Computed values

crystal  system  functional  dNN(K–O) at q = -1 [Å]  Δr(K) from the lattice site, q = -1 [Å]  dNN(K–O) at q = -2 [Å]  Δr(K) from the lattice site, q = -2 [Å]  dNN(K–O) at q = -4 [Å]  Δr(K) from the lattice site, q = -4 [Å]
B-Nb2O5  potassium substituting for niobium  HSE06  2.41  0.62  2.41  0.55  2.36  0.38